TiS<sub>3</sub> (Cmcm), 2D form, 2-layer; HSE06+D3; effective mass of electrons 0.54 mₑ